Formula & Space group & Functional & Result \\
\hline
Pd3Cu2Al & Cmmm, #65 & r²SCAN & E_form -0.49 eV/atom \\
Bi2MnGaO6 & P1, #1 & r2SCAN+U & net magnetization 0.38 T \\
C13H10BrClN2PdS & P-1, #2 & r2SCAN+rVV10 & volume per atom 11.6 Å³/atom \\
Sc2Ni2Cu & Immm, #71 & r²SCAN & CIELAB lightness L* 79; CIELAB a* -2; colour coordinate b* 0.00; C* (CIELAB color) 2 \\
K4CuZn3F12 & I4/mmm, #139 & r2SCAN+U & volume per atom 13.2 Å³/atom \\
Ti3Nb2Ga & P-3m1 & r²SCAN & magnitude of the Ga quadrupole coupling constant 7.70 MHz; highest nuclear quadrupole resonance frequency of gallium 3.85 MHz \\
Cu2NiAl & Pmmn, #59 & r²SCAN & mean atoms-in-molecules (AIM) charge on Cu -0.49 e; mean atoms-in-molecules (AIM) charge on Ni -0.85 e; mean atoms-in-molecules (AIM) charge on Al 1.82 e \\
Cs2AuBrF8 & Immm & r²SCAN & splitting of the top two valence bands 0.45 eV \\
Sr2MgBiSb & Cmc21, #36 & HSE & calculated energy band gap 1.18 eV \\
PdSnSe4 & C2/m, #12 & r2SCAN+rVV10 & hydrostatic pressure coefficient of the energy gap -101 meV/GPa; calculated slope of E_g versus the natural logarithm of volume 3.78 eV; calculated V(∂E_g^dir/∂V) 5.09 eV; inverse volume compressibility 37.3 GPa \\
Co2(SeO3)Cl2 & P21/m & r2SCAN+U+rVV10 & electron m* (∥ b) 7.8 m_0; electron effective mass in a direction tilted 18 degrees from the perpendicular to the ab plane 49 m_0 \\
wurtzite AlSb & - & r2SCAN+rVV10 & elastic tensor component C11 104 GPa; elastic tensor component C12 39.0 GPa; elastic tensor component C13 27.2 GPa; elastic tensor component C33 121 GPa; elastic tensor component C44 25.1 GPa \\